Fe7CoRh6 (R-3) by r2SCAN meta-GGA => maximum magnetic moment on an individual atom 3.35 Bohr magnetons, magnetic polarization J 1.93 T, magnitude of the spin polarization at the Fermi level 70 %, energy by which FM order is favored over the best competing order 59 meV per magnetic atom
CeMgCu4 (F-43m) by r2SCAN meta-GGA => maximum magnetic moment on an individual atom 0.72 Bohr magnetons, magnetic polarization J 0.00 T, magnitude of the spin polarization at the Fermi level 0.00 %, energy by which FM order is favored over the best competing order -28 meV per magnetic atom
orthorhombic V2OCl4 (Pmmn, #59) by r2SCAN+U+rVV10 => maximum magnetic moment on an individual atom 1.43 Bohr magnetons, magnetic polarization J 0.00 T, energy by which FM order is favored over the best competing order -6 meV per magnetic atom
triclinic Fe3CoK3O8 (P1, #1) by HSE06 hybrid DFT => maximum magnetic moment on an individual atom 3.85 Bohr magnetons, magnetic polarization J 0.91 T
trigonal Mn2BiO6 (P-31m, #162) by r2SCAN+U => maximum magnetic moment on an individual atom 2.56 Bohr magnetons, magnetic polarization J 0.00 T, energy by which FM order is favored over the best competing order -11 meV per magnetic atom
cubic Co8Fe7Sb (Pm-3m, #221) by r2SCAN meta-GGA => maximum magnetic moment on an individual atom 3.16 Bohr magnetons, magnetic polarization J 2.16 T, magnitude of the spin polarization at the Fermi level 21 %, energy by which FM order is favored over the best competing order 142 meV per magnetic atom
Cr(BF4)F2 (P-1) by r2SCAN+U => maximum magnetic moment on an individual atom 2.40 Bohr magnetons, magnetic polarization J 0.00 T, energy by which FM order is favored over the best competing order -10 meV per magnetic atom
hexagonal AuCo3 (P6_3/mmc, #194) by r2SCAN meta-GGA => maximum magnetic moment on an individual atom 2.06 Bohr magnetons, magnetic polarization J 1.37 T, magnitude of the spin polarization at the Fermi level 56 %, energy by which FM order is favored over the best competing order 79 meV per magnetic atom
LaCu2O4 (C2/c) by HSE06 hybrid DFT (remark: the magnetic order is undecided) => maximum magnetic moment on an individual atom 0.71 Bohr magnetons, magnetic polarization J 0.00 T, energy by which FM order is favored over the best competing order -1 meV per magnetic atom
hexagonal Ru5Mg (P6_3/mcm, #193) by r2SCAN meta-GGA (remark: the magnetic order is undecided) => maximum magnetic moment on an individual atom 0.55 Bohr magnetons, magnetic polarization J 0.00 T, magnitude of the spin polarization at the Fermi level 0.00 %, energy by which FM order is favored over the best competing order -2 meV per magnetic atom
Na2MnCoH6 (Fm-3m) by r2SCAN meta-GGA => maximum magnetic moment on an individual atom 3.60 Bohr magnetons, magnetic polarization J 0.78 T, magnitude of the spin polarization at the Fermi level 99 %, energy by which FM order is favored over the best competing order 14 meV per magnetic atom
monoclinic InMnYO5 (C2/m, #12) by r2SCAN+U (remark: the magnetic order is undecided) => maximum magnetic moment on an individual atom 2.64 Bohr magnetons, magnetic polarization J 0.35 T, energy by which FM order is favored over the best competing order 0.0 meV per magnetic atom